Computed values

Compound & Symmetry & Theory & Bulk elastic modulus [GPa] \\
\hline
LaRhAl2 & Cmcm & r²SCAN & 80 \\
Sr4CaMg3 & Pmmm & r²SCAN & 18 \\
Ba$_{2}$Cu$_{3}$MgF$_{14}$ & P$\bar{1}$, #2 & r²SCAN & 69 \\
La2Y2Sn2O & I4/mmm & r²SCAN & 70 \\